When tetragonal LaSc$_2$Al$_3$ (P4/mmm) is calculated with r²SCAN+SOC (remark: doubtful: it includes the strain energy of another functional's geometry), the formation energy from the elements is -0.4 eV atom⁻¹.
When orthorhombic MgGeZn$_3$O$_5$ (Imm2) is calculated with DFT-r2SCAN, the formation energy from the elements is -1.6 eV atom⁻¹.
When rhombohedral GaAlAsSb (R3m) is calculated with DFT-r2SCAN, the formation energy from the elements is -0.4 eV atom⁻¹.
We ran DFT-HSE06 on tetragonal ZnCd$_2$HgS$_4$ (P$\bar{4}$2m) and found that its formation energy from the elements is -0.7 eV atom⁻¹.
We ran BLYP on orthorhombic lithium metathiogermanate (Li$_2$GeS$_3$) (Imm2) and found that its formation energy from the elements is -1.0 eV atom⁻¹.
When hexagonal BaCdCu (P$\bar{6}$m2) is calculated with PET-OMat-S (machine-learned potential), the formation energy from the elements is -0.2 eV atom⁻¹.
We ran vdW-DF2 on monoclinic Y$_2$ScCu$_3$O$_6$ (C2/m) (remark: doubtful: it includes the strain energy of another functional's geometry) and found that its formation energy from the elements is -2.7 eV atom⁻¹.
When monoclinic MoWS$_6$ (C2/m) is calculated with revTPSS (remark: doubtful: it includes the strain energy of another functional's geometry), the formation energy from the elements is -0.2 eV atom⁻¹.
When trigonal Sn$_3$S$_4$Se$_2$ (P3m1) is calculated with rVV10, the formation energy from the elements is -0.4 eV atom⁻¹.
We ran PET-MAD-S 1.6 (machine-learned potential) on AgCu6Si (P-6m2) and found that its formation energy from the elements is 0.0 eV atom⁻¹.
We ran r²SCAN+rVV10 on KSbO2 (C2/c) (remark: doubtful: it includes the strain energy of another functional's geometry) and found that its formation energy from the elements is -1.7 eV atom⁻¹.
We ran SOGGA on rhombohedral Au$_2$CuPd$_2$Sn (R3m) (remark: doubtful: it includes the strain energy of another functional's geometry) and found that its formation energy from the elements is -0.1 eV atom⁻¹.
We ran DFT (LDA) on orthorhombic Ru$_2$CdAl$_3$ (Cmmm) and found that its formation energy from the elements is -0.4 eV atom⁻¹.
When cubic LuAl (Pm$\bar{3}$m) is calculated with DFT-PBEsol, the formation energy from the elements is -0.4 eV atom⁻¹.
When SrIn3 (R-3m) is calculated with vdW-DF-cx (remark: doubtful: it relaxed to a cell whose proportions differ from the given one's by over 8%), the formation energy from the elements is -0.3 eV atom⁻¹.
We ran OFR2 on In2Ga3P5 (R3m) (remark: doubtful: it includes the strain energy of another functional's geometry) and found that its formation energy from the elements is -0.4 eV atom⁻¹.
We ran DFT-PBEsol on orthorhombic MgCdSSe (Pmm2) and found that its formation energy from the elements is -0.9 eV atom⁻¹.
We ran DFT-r2SCAN on orthorhombic lanthanum orthotantalate and found that its formation energy from the elements is -3.6 eV atom⁻¹.
We ran MACE-MPA-0 (machine-learned potential) on Hg4PbSe4Te (Imm2) and found that its formation energy from the elements is -0.2 eV atom⁻¹.
When MgCu$_{2}$SiTe$_{4}$ (I$\bar{4}$2m) is calculated with PET-OMat-S (machine-learned potential), the formation energy from the elements is -0.3 eV atom⁻¹.
We ran TPSS on LiAg2AlF6 (Fm-3m) (remark: doubtful: it includes the strain energy of another functional's geometry) and found that its formation energy from the elements is -2.4 eV atom⁻¹.
When tetragonal PtPdZn (I4mm) is calculated with r²SCAN-L, the formation energy from the elements is -0.4 eV atom⁻¹.
We ran rVV10 on rhombohedral Cd$_4$SnSSe$_4$ (R3m) (remark: doubtful: it includes the strain energy of another functional's geometry) and found that its formation energy from the elements is -0.5 eV atom⁻¹.
We ran DFT (LDA) on tetragonal AuAg$_2$In (P4/mmm) and found that its formation energy from the elements is -0.1 eV atom⁻¹.
When NaAg2InCl6 (R3) is calculated with MACE-MPA-0 (machine-learned potential), the formation energy from the elements is -1.1 eV atom⁻¹.
When tetragonal ZrTa$_5$Pd$_2$Zn$_4$ (I4/mmm) is calculated with PET-MAD-S 1.6 (machine-learned potential), the formation energy from the elements is 0.0 eV atom⁻¹.
We ran TPSS on L12 Ni3Sn (Pm-3m) and found that its formation energy from the elements is -0.2 eV atom⁻¹. In experiments on Ni3Sn (LT, P63/mmc), the formation enthalpy is -99.6 kJ/mol, or -0.258 eV/atom (298 K, nominal composition Ni0.74Sn0.26, tin solution calorimetry).
When monoclinic Mo$_2$TaVC$_2$ (Cm) is calculated with DFT-HSE06, the formation energy from the elements is -0.3 eV atom⁻¹.
When rhombohedral Mg$_3$Zn$_2$S$_5$ (R3m) is calculated with PBEsol+D3(BJ) (remark: doubtful: it includes the strain energy of another functional's geometry), the formation energy from the elements is -1.2 eV atom⁻¹.
We ran DFT-PBEsol on MgHg5S3Se3 (P3m1) and found that its formation energy from the elements is -0.4 eV atom⁻¹.
When trigonal HfP$_2$O$_6$F$_2$ (P$\bar{3}$m1) is calculated with SevenNet-l3i5+D3(BJ) (machine-learned potential), the formation energy from the elements is -2.8 eV atom⁻¹.
We ran PET-OMAD-S (machine-learned potential) on orthorhombic YSc$_3$InN$_5$ (Imm2) and found that its formation energy from the elements is -1.6 eV atom⁻¹.